First-principles data

r²SCAN+D3(BJ)-ATM predicts that a (110)-oriented surface of monoclinic O2Zr (film thickness 3.6 Å) has an ionization potential of 6.65 eV.